Calculated properties

## TiRu(110)/AlP(110) stack
r2SCAN+rVV10 results
shortest distance across the interface: 2.42 Å
interface dipole potential: -0.0859 eV

## Fm-3m RbI(100) on Fm-3m CaO(100)
r2SCAN+rVV10 results
work of separation W_sep: 0.254 J/m^2
shortest distance across the interface: 3.35 Å
interface dipole potential: 0.0617 eV

## AgCl(100) with a RbLaO2(10-14) overlayer
r2SCAN+rVV10 with HSE06 band edges results
VBO (RbLaO2 relative to AgCl): -0.518 eV
CBO (RbLaO2 relative to AgCl): 1.87 eV

## Sr0.5Pb0.5Sn0.75Ti0.25O3/PbSnxTi1−xO3 (x = 0.75) heterojunction, strained to KNbO3 (001)
a dielectric-dependent hybrid + spin-orbit coupling results
VBO (Sr0.5Pb0.5Sn0.75Ti0.25O3 relative to PbSn0.75Ti0.25O3): -0.0109 eV
theoretical band gap of Sr0.5Pb0.5Sn0.75Ti0.25O3: 3.93 eV
theoretical band gap of PbSn0.75Ti0.25O3: 3.41 eV